wolframite-type ScTaO4 [P2/c] / r2SCAN / mean bond length between the Sc site and its 6 nearest neighbours: 2.123 Å